Computed values

InGaZnO₄ (amorphous, quench rate = 270 K/ps), O atom (neighbours Zn at 2.01 Å (which has 3 O), Ga at 2.02 Å (4 O), Zn at 2.08 Å (4 O), In at 2.19 Å (5 O); 2.51 Å from the defect) at an O vacancy holding one H (charge +1; as H on metal; the missing O was bonded to 1 In, 1 Ga and 1 Zn; nearest metals Ga at 1.8 Å, Zn at 1.9 Å, In at 2.2 Å, Zn at 3.2 Å and Ga at 3.2 Å) / DFT-r2SCAN (remark: not checked against measurements; a learned potential made the glass; without the cell's charged background, about 0.2 eV higher per unit of positive charge; with the core hole its sign may differ) / initial-state ΔBE(O 1s) vs. the O mean in the defect-free film: 0.04 eV / O 1s binding energy shift in the initial-state approximation, relative to the same atom without the defect: 0.54 eV
near-interface Ga dangling bond backed by three As, HfO₂ on GaAs(110), 1.0 Å into the GaAs from interface 2, the lower (110) face of GaAs against HfO2, total charge 0, reaction: Ga• + H2 → Ga-H + H / HISS (remark: one path at one site in one model; the released atom ends up bonded, not free; not checked against measurements) / energy change from the isolated neutral dangling bond and gaseous H₂ to the initial state: 0.31 eV / apparent activation energy relative to the separated neutral dangling bond and gas-phase H₂: 1.03 eV / energy of the final state with respect to the neutral dangling bond plus free H₂: 0.14 eV / reaction energy at infinite separation of reactants and products: 1.37 eV
monoclinic gallium oxide, defect pair of indium substituting for gallium and the gallium self-interstitial, charge +1, on the Ga site with 6 O at 1.94 to 2.07 Å, atom: O with 3 Ga at 1.86 to 2.04 Å and 1 In at 2.20 Å, 2.0 Å from the defect / DFT-r2SCAN / QTAIM atomic charge of O in the ground state: -1.30 e / change in O Bader charge relative to the perfect crystal: 0.01 e
orthorhombic titanium disilicide(113) (Fddd), outer planes as cut: Ti/Ti/Si/Si at depths of 0.0/0.6/0.8/1.4 Å, axes: 4.8 × 8.3 × 8.5 Å / RPBE//rev-vdW-DF2 (remark: not checked against measurements) / E_vac − EF: 3.0 eV [expt.: TiSi2 (Fddd): work function 4 eV (approximate mid-value of reported values)]